Simulation summary

## ZrSiC$_{2}$ [No. 6]
PBEsol results
mean radius of the first coordination shell around the zirconium site: 2.309 Å

## zirconium oxide [No. 12]
r2SCAN results
mean radius of the first coordination shell around the zirconium site: 2.097 Å

## BaZr2O5 [C2/m]
PBEsol results
mean radius of the first coordination shell around the zirconium site: 2.105 Å